Simulation summary

* Sc2Te3(001) [Fddd] grown on K2Te(110) [Fm-3m]: r²SCAN+rVV10 with HSE06 band edges hole barrier from Sc2Te3 into K2Te 0.91 eV, electron barrier from K2Te into Sc2Te3 -1.54 eV